[Ba(HO2)(H2O)8]+ (solvent: water) (capped square antiprismatic, singlet, ligand bound by 1 OH, protonated at coordinated O; ligand, in any protonation state: peroxide) was studied in B3LYP-D4/C-PCM with no outer waters, where its d(O–H) of the most positively charged hydrogen equals 0.970 Å, its zero-point energy equals 529.8 kJ mol⁻¹ and its CN(Ba) equals 9.